harmonic transition-state theory on optB88-vdW//rev-vdW-DF2 run on CH2CC* → CHCC* + H* on the Al-terminated RuAl(100) surface (remark: the same calculation in rev-vdW-DF2 missed its lab check on barriers) finished: log10 of the forward rate constant in s⁻¹ (200 °C) = 0.3, log10 of the forward rate constant in s⁻¹ (300 °C) = 2.7, log10 of the forward rate constant in s⁻¹ (400 °C) = 4.4, log10 of the backward rate constant in s⁻¹ (300 °C, per site at unit coverages) = 3.6
RPBE//rev-vdW-DF2 run on reaction C2* → 2 C* on Ru(0001) precovered with 11.8 F per nm², surface cell area 1.02 nm² (remark: the layer rearranges into a higher form than its reference, and a lower one may exist; the barrier may be too high, as the path starts above the reactants' lowest state) finished: activation barrier from the adsorbed reactant = 1.95 eV
LAK ΔSCF on r2SCAN geometries run on amorphous In-Zn oxide (In:Zn = 1:3), O atom (neighbours Zn at 1.93 Å (which has 4 O), Zn at 2.03 Å (4 O), Zn at 2.11 Å (4 O), In at 2.15 Å (5 O); 2.37 Å from the defect) at an O vacancy holding one H (charge -1; as H on metal; the missing O was bonded to 1 In and 3 Zn; nearest metals Zn at 1.5 Å, Zn at 2.0 Å, Zn at 2.1 Å, In at 2.1 Å and In at 3.5 Å) (remark: not checked against measurements; a learned potential made the glass; it may ionize in a larger cell; metals trap two of the electrons, and in HSE06 such forms are almost never as stable as charge +1; without the cell's charged background, about 0.2 eV higher per unit of positive charge) finished: core-level O 1s binding-energy shift (relative to its element's mean in the defect-free film) = -0.33 eV
rev-vdW-DF2 run on the reaction Ni(dmap)* + H* → Ni* + Hdmap* on Ni/Si-terminated NiSi(111), Hdmap: 1-dimethylamino-2-propanol, dmap: 1-dimethylamino-2-propoxide (remark: this method missed its lab check; the saddle is only one stage's, and another may be higher; a much lower path may exist; DFT didn't follow the whole path) finished: activation barrier from the separately adsorbed reactants = 2.45 eV
harmonic transition-state theory on r2SCAN+rVV10//rev-vdW-DF2 run on the reaction CNH* → CN* + H* on Al/Ir-terminated IrAl(110) (remark: the same calculation in rev-vdW-DF2 missed its lab check on barriers) finished: log10 of the forward rate constant in s⁻¹ (200 °C) = 3.0, log10 of the forward rate constant in s⁻¹ (300 °C) = 4.6, log10 of the forward rate constant in s⁻¹ (400 °C) = 5.7, log10 of the backward rate constant in s⁻¹ (300 °C, per site at unit coverages) = 4.2
LAK on r2SCAN geometries run on In-Zn-O in the amorphous phase (In:Zn at. ratio 1:2), O atom (bonded to 3 In and 1 Zn; 3.88 Å from the defect) at interstitial H (charge -1; as H on metal; nearest metals Zn at 1.5 Å, In at 2.2 Å, Zn at 2.5 Å, In at 2.6 Å and Zn at 2.8 Å) (remark: such values missed their lab check; a learned potential made the glass; usually not the lowest form at this charge; includes a lasting rearrangement of the glass) finished: quadrupole coupling C_Q of ¹⁷O = 3.33 MHz
r2SCAN on r2SCAN+rVV10 geometries run on amorphous SiO2 with a surface OH density of 4.1 nm⁻², Al atom (in C4H10AlO; bonded to O and C, and to O of the surface) of reacted AlMe2(OiPr) (split into C4H10AlO (on O) and CH3 (on Si)), adsorbed at a surface density of 0.69 × 10¹⁴ per cm² (remark: one small patch, and a learned potential made the glass; the surface is metastable, as it has a lower form; other products may be lower) finished: Bader charge of Al (ground state) = 2.39 e, Bader charge of Al (with the core hole, counting its charge) = 2.63 e, adsorbate's gain of Bader electrons with the core hole (which overstates the charge transfer) = 0.22
B2GP-PLYP-D3(BJ)//ωB97X-D3(BJ) run on gaseous GaHI, name: hydridoiodogallium (remark: not checked against measurements) finished: vertical ionization energy = 8.06 eV, adiabatic ionization energy = 7.12 eV, adiabatic electron affinity = 2.10 eV
RPBE ΔSCF on r2SCAN+rVV10 geometries run on bare Co(0001), C atom (bonded to N and 2 C) of intact adsorbed aniline, coverage 1.19 per nm² (remark: its lab check passed, but had no case like this) finished: core-level C 1s binding energy (from the Fermi level, calibrated to one measured line) = 285.79 eV
r2SCAN run on zinc-blende GeSi [F-43m], Ba on Ge's site finished: distance from the Ba atom to its nearest neighbour, Si (charge 0) = 2.85 Å, displacement of the Ba atom from the lattice site (charge 0) = 1.28 Å, distance from the Ba atom to its nearest neighbour, Si (charge -1) = 3.05 Å, displacement of the Ba atom from the lattice site (charge -1) = 1.25 Å, distance from the Ba atom to its nearest neighbour, Si (charge -2) = 3.06 Å, displacement of the Ba atom from the lattice site (charge -2) = 1.24 Å
B3LYP-D4/C-PCM run on second transition state in the aqueous cleavage of the Sn-O bond of Sn(OH)3-OSi(OH)3 (a cluster model of a silicate of Sn) by HF2⁻, 3 further explicit waters, etchant at 1 mol/L, a path on which the metal first binds the new group; at this point: Sn-F forms finished: Sn-O distance (bond to the leaving group) = 1.980 Å, magnitude of the imaginary frequency = 99 cm-1, Sn-F distance (forming bond) = 2.968 Å, angle between the forming bond and the bond to the leaving group = 79 degrees
optB88-vdW//rev-vdW-DF2 run on elementary step SiCl2CH3* + * → CH3* + SiCl2* on Si-terminated NbSi2(10-12) (remark: the same calculation in rev-vdW-DF2 missed its lab check) finished: activation barrier from the adsorbed reactant = 1.11 eV
PBE0-D3(BJ)//ωB97X-D3(BJ) run on gas-phase dissociative ionization e⁻ + ZnMe(tBu) → Zn(tBu) + CH3⁺ + 2 e⁻ (remark: not checked against measurements) finished: thermochemical threshold energy at 0 K = 12.83 eV
PBEsol on r2SCAN geometries run on hexagonal Re [P63/mmc], (0001) I2 intrinsic stacking fault, εzz = −3% (z ∥ plane normal), enthalpy at the corresponding fixed σzz (remark: not checked against measurements) finished: fault energy = 243 mJ/m²
TASK run on a stack of Al2O3 on Ga-terminated GaSb(001), interface 2, the lower cation-terminated (001) face of GaSb against Al2O3 (remark: one small model of the interface; the same calculation in HSE06 missed its lab check) finished: valence band offset (VBM of GaSb less that of amorphous Al2O3) = 3.51 eV, conduction band offset (CBM of amorphous Al2O3 less that of GaSb) = 1.96 eV
LDA run on Ca-doped polar orthorhombic Hf0.25Zr0.75O2 (Pca2₁) with Ca on 3.12% of cation sites and charge-compensating vacancies on 1.56% of O sites, 0 GPa, Zr24Hf7CaO63 quasirandom supercell, single configuration finished: mean static permittivity (at fixed strain) = 23.9, static permittivity along the long axis a (at fixed strain) = 20.6, static permittivity along b (at fixed strain) = 25.4, static permittivity along the polar axis c (at fixed strain) = 25.7
r2SCAN with semicore states run on In-Ga-O in the amorphous phase (In:Ga at. ratio 1:1), O atom (bonded to 1 In and 2 Ga at 1.86 to 2.19 Å), pristine, quenched model 1 (remark: such values missed their lab check; a learned potential made the glass) finished: quadrupole coupling C_Q of ¹⁷O = 5.19 MHz
ωB97M-V/C-PCM//B3LYP-D4 run on aqueous cleavage of the In-O bond of In(OH)2(H2O)-OZn(OH)(H2O)2 (a cluster model of an oxide of In, Ga, Zn or Sn, such as IGZO or ITO) by HF2⁻, 3 added explicit waters, c(etchant) = 1 mol/L, via initial addition of the new group to the metal (remark: this method missed its lab check; includes the metal's uptake of water; the metal may hold too few waters; forms with a further bridge, which can be much lower, were left out) finished: Gibbs energy of the third intermediate relative to the separated reactants (with the bond whole and a new group other than water on the metal, 25 °C) = -38.9 kJ/mol, Gibbs energy of the fourth transition state relative to the separated reactants (In-O breaks, 25 °C) = -34.7 kJ/mol, Gibbs energy of the product complex relative to the separated reactants (25 °C) = -37.3 kJ/mol
transition-state theory on rev-vdW-DF2//r2SCAN+rVV10 (no better than guessing on published processes) run on bare Cu(111) surface relative to amorphous HfO2 with 6.7 OH nm⁻², initial uptake of methoxo(methyl)bis(methylcyclopentadienyl)hafnium after the inhibitor 3-hexyne (100 Pa; a layer with a one-molecule gap in each cell wherever it stays), p_precursor = 10 Pa (remark: this method missed its lab check on sticking probabilities; first steps on ideal surfaces, not a film's selectivity; one patch of a glass that a learned potential made; the limits are for a further step that takes 1 s or no time; this approach missed its lab check on selectivity; uptake on HfO2 may be too low) finished: lower limit of log10 of the uptake rate on Cu(111) over that on HfO2 (150 °C) = -7.8, lower limit of log10 of the uptake rate on Cu(111) over that on HfO2 (350 °C) = -5.3, upper limit of log10 of the uptake rate on Cu(111) over that on HfO2 (150 °C) = 0.4, upper limit of log10 of the uptake rate on Cu(111) over that on HfO2 (350 °C) = 0.3
r2SCAN + T-matrix and Boltzmann transport run on rutile SnO2 [P42/mnm], oxygen monovacancy (V_O), 1 × 10²⁰ neutral defects per cubic centimeter (remark: this method missed its lab check; a lower structure may have been missed; this charge state may not be the stable one) finished: lattice thermal conductivity at 300 K (perpendicular to c) = 24.5 W/(m K), lattice thermal conductivity at 300 K (along c) = 36.1 W/(m K)
r2SCAN run on a-In–Ga–Zn–O with cation ratio In:Ga:Zn = 1:4:1, Ga atom (bonded to 5 O; 3.99 Å from the defect) at interstitial H (charge -1; as a hydroxyl; nearest metals Ga at 2.6 Å, In at 2.7 Å, In at 2.8 Å, In at 2.9 Å and Zn at 2.9 Å) (remark: not checked against measurements; a learned potential made the glass; metals trap two of the electrons, and in HSE06 such forms are almost never as stable as charge +1; includes a lasting rearrangement of the glass; without the cell's charged background, about 0.2 eV higher per unit of positive charge; with the core hole its sign may differ) finished: initial-state Ga 1s binding-energy shift (relative to its element's mean in the defect-free film) = -0.17 eV, initial-state Ga 1s binding-energy shift (relative to the same atom without the defect) = -0.30 eV
r2SCAN run on a-In–Ga–Zn–O with cation ratio In:Ga:Zn = 2:2:1, O atom (bonded to 3 Ga; 3.88 Å from the defect) at interstitial H (charge +1; as a hydroxyl; nearest metals Ga at 2.4 Å, Ga at 2.4 Å, In at 2.9 Å, In at 3.1 Å and Ga at 3.1 Å) (remark: not checked against measurements; a learned potential made the glass; without the cell's charged background, about 0.2 eV higher per unit of positive charge; with the core hole its sign may differ) finished: initial-state O 1s binding-energy shift (relative to its element's mean in the defect-free film) = 0.35 eV, initial-state O 1s binding-energy shift (relative to the same atom without the defect) = 0.04 eV
ωB97M-V/C-PCM//B3LYP-D4 run on Si–O bond cleavage in Si(OH)2F-OSiH3 (a cluster model of SiO2) by H3PO4 in aqueous solution, associative attack at 1 molar etchant, with 3 more water molecules included explicitly (remark: this method missed its lab check) finished: Gibbs energy barrier at 25 °C (largest rise from the reactants or any minimum reached first) = 73.3 kJ/mol, log10 of the Eyring rate per bond in s⁻¹ (25 °C, 1 mol/L of etchant) = 0.0
ωB97M-V//ωB97X-D3(BJ) run on SiH(SH)⁺ + H + 2e⁻ channel in electron ionization of gaseous SiH2(SH) (remark: not checked against measurements) finished: thermochemical threshold energy at 0 K = 10.98 eV
r2SCAN on r2SCAN+rVV10 geometries run on clean Rh(111), surface Rh atom (bonded to 9 Rh, and to C of the adsorbate; 0.1 Å above the adsorbate-free surface's top heavy atom) beside intact adsorbed acetone, adsorbed at a surface density of 1.01 × 10¹⁴ per cm² finished: Bader charge of Rh (ground state) = 0.05 e, Bader charge of Rh (with the core hole, counting its charge) = -0.08 e
optB88-vdW//PBE0-D3(BJ) run on the gas-phase reaction AlH2(acac) → AlH2 + acac, acac: acetylacetonate (remark: not checked against measurements) finished: reaction enthalpy at 298 K = 552.1 kJ/mol
r2SCAN+rVV10 run on Pbcn ZrO2 (110) slab in vacuum (4 cation layers), Miller indices referred to a 5.0 × 5.6 × 5.2 Å cell, 3 H2O adsorbed per 39 Å² surface cell on each side (remark: not checked against measurements; the Pbcn crystal isn't quite a minimum; it may have no barrier to the lower form; only metastable) finished: mean bond length of O bound to 3 cations (at the surface) = 2.13 Å, mean Bader charge of O bound to 3 cations (at the surface) = -1.33 e, mean bond length of O bound to 4 cations (at the surface) = 2.20 Å, mean Bader charge of O bound to 4 cations (at the surface) = -1.36 e, mean bond length of OH bound to 1 cation (at the surface) = 2.01 Å, mean Bader charge of OH bound to 1 cation (at the surface) = -0.67 e
transition-state theory on HSE06-D3(BJ)//r2SCAN+rVV10 run on OH-terminated amorphous Al2O3 (7.2 OH nm⁻²), reaction C3H7Cl2Si* + H* → C3H8 + Cl2Si* at a full inhibitor layer of trichloro(propyl)silane (bound by Si(nPr)Cl3 + H* → SiC3H7Cl2* + HCl; 2.7 per nm²), 1.11 nm² supercell (remark: r2SCAN+rVV10 missed its lab check on layers' densities and losses; a lower path may exist; one patch of a glass that a learned potential made; the saddle may be that of another motion; the slab has a lower form; with estimated vibrations) finished: log10 of the rate constant of the forward reaction in s⁻¹ (250 °C) = -10.9
DD-PBE0 run on amorphous indium gallium oxide (In:Ga = 2:1 in atomic ratio) with interstitial oxygen, at a site where it rests at charge 0 as a peroxide ion, with O bonded to Ga at 1.98 Å, In at 2.30 Å, In at 2.32 Å, and O bonded to Ga at 2.13 Å, In at 2.13 Å (remark: a learned potential made the glass; not checked against measurements, and a related check on crystals missed; a single hole may be bound too weakly; one site in one model) finished: effective correlation energy U = -0.98 eV
DD-PBE0 on HSE06 geometries run on cubic BN [F-43m], C_B, charge 0, spin 1/2, about C3v symmetry, nucleus: N with 3 B at 1.49 Å, 2.04 Å from the atom with the most spin (remark: this charge is never the stable one) finished: isotropic ¹⁴N hyperfine coupling a = 77.9 MHz, axial ¹⁴N hyperfine coupling b (A∥ = a + 2b) = 10.8 MHz, quadrupole coupling eQVzz/h of ¹⁴N = -1.44 MHz, net spin on the atom (in its Voronoi cell) = 0.193 electrons
scalar-relativistic LDA run on isolated neutral I–Os atom pair, lowest state identified, spin-unrestricted SCF (remark: unlike r2SCAN's) finished: net number of unpaired spins (1.6 Å apart) = 1
r2SCAN run on a-In–Ga–Zn–O with cation ratio In:Ga:Zn = 5:1:6, In atom (neighbours O at 2.10, 2.13, 2.17, 2.20 and 2.22 Å; nearest metal Zn at 2.99 Å; 2.16 Å from the defect) at an O vacancy holding one H (charge 0; as H on metal; the missing O was bonded to 1 In and 3 Zn; nearest metals Zn at 1.9 Å, Zn at 2.0 Å, In at 2.2 Å, Zn at 2.2 Å and Zn at 3.1 Å) (remark: a learned potential made the glass; it may ionize in a larger cell; this form is never the stable one in HSE06) finished: net s spin on the atom (in its PAW sphere) = 0.005 electrons, net p spin on the atom (in its PAW sphere) = 0.003 electrons, net d spin on the atom (in its PAW sphere) = 0.002 electrons